First-principles data

Compound	Symmetry	Theory	Remark	Result
TiSeTe	P63mc, No. 186	rVV10	-	near-Fermi-level density of states (DOS, window half-width ≈ 0.2 eV) 0.468 states/eV per atom
MgZn3S3Se	Amm2, No. 38	DFT-r2SCAN	without LO-TO splitting	top zone-centre optical mode 357 cm^-1
TaFeRu2	P4/mmm, No. 123	DFT (LDA)	-	near-Fermi-level density of states (DOS, window half-width ≈ 0.4 eV) 1.172 states/eV per atom; near-E_F spin polarization -22.39 %; largest single-site spin moment (m_max) 1.457 μB
NbTi3C4	Cmmm, No. 65	HISS	-	near-Fermi-level density of states (DOS, window half-width ≈ 0.2 eV) 0.148 states/eV per atom